Simulation summary

At the r2SCAN+rVV10//rev-vdW-DF2 level, the (10-12) surface of Ni2Al3 [P-3m1] (outer planes as cut: AlNi/Al/AlNi/AlNi at depths of 0.0/0.7/1.5/2.0 Å, axes: 4.0 × 4.0 × 4.9 Å) (remark: not checked against measurements) shows a work function of 3.64 eV. At the DFT-PBEsol level, Ir(111) with one in four surface atoms substituted by Co (remark: the added element's arrangement is assumed) shows a work function of 5.50 eV. At the optB88-vdW//rev-vdW-DF2 level, the (111) surface of Al3Sc [Pm-3m] (remark: not checked against measurements) shows a work function of 4.44 eV. According to rev-vdW-DF2, the (110) facet of Rh$_{2}$Si [Pnma, #62] (outer planes as cut: Rh/Rh/Rh/Rh at depths of 0.0/0.4/0.6/1.0 Å, axes: 5.5 × 3.9 × 7.4 Å) (remark: not checked against measurements) has a work function of 4.81 eV.